DFT results

We ran HSE06 on F(C)-Sc(Si) in 4H-CSi (4H polytype, charge +1, spin 1/2, on the hexagonal site of C and the quasi-cubic site of Si, about Cs symmetry, nucleus: C with 4 Si at 1.85 to 1.91 Å and 1 Sc at 2.94 Å, 1.85 Å from the atom with the most spin) and found that its smallest-magnitude principal value of the ¹³C hyperfine tensor is 21.0 MHz, its principal ¹³C hyperfine coupling constant of intermediate magnitude is 21.5 MHz, its largest-magnitude principal value of the ¹³C hyperfine tensor is 43.0 MHz and its core spin-polarisation contribution to the ¹³C Fermi contact term is -6.56 MHz.